[r2SCAN+rVV10] PtGeSeS2 [C2/m], (100) surface, ending in S over PtS: outward relaxation of surface S atoms relative to the slab center = 0.02 angstrom
[r2SCAN with HSE06 band edges] orthorhombic AgMgVO4 [Pnma, No. 62], Mg_{V} defect (remark: further charges may be stable): unpaired-electron count n_unp at a net charge of -1 = 2, unpaired-electron count n_unp at a net charge of -2 = 1, unpaired-electron count n_unp at a net charge of -3 = 0.00
[r2SCAN+rVV10 with HSE06 band edges] monoclinic C10H10N2S6Zn [C2/c, No. 15]: depth of the n-type pinning level below E_C = 0.70 eV
[r2SCAN] anatase titanium dioxide, vacancy-mediated W diffusion on the Ti sublattice, doubly negative: migration barrier along [1 0 0] = 2.70 eV, highest transition state energy for dopant hopping = 2.20 eV, upper bound to the energy barrier for migration in three dimensions = 3.59 eV